DFT results

formula, space group, case, method, remark, surface energy per unit area [J/m²]
cubic TaCoNiAl, F-43m, "(110) face, 6.3 Å thick film", DFT-HSE06, doubtful: it includes the strain energy of another functional's geometry, 2.07
trigonal In₄PAsSb₂, P3m1, "(11-20) face, 11.0 Å thick film", DFT-PBEsol, -, 0.38